Calculated properties

When a defect pair of a N vacancy and Sc substituting for Al in AlN (aluminum nitride) (charge +2, spin 1/2, about Cs symmetry, nucleus: N with 4 Al at 1.84 to 1.92 Å, 3.65 Å from the atom with the most spin, mean of 2 alike) is calculated with hybrid DFT (HSE06), the ¹⁴N A-tensor eigenvalue of smallest magnitude is 4.88 MHz, the ¹⁴N A-tensor eigenvalue of intermediate magnitude is 4.96 MHz, the principal ¹⁴N hyperfine coupling constant of largest magnitude is 11.2 MHz and the core polarisation term of the ¹⁴N isotropic HFCC is -1.89 MHz.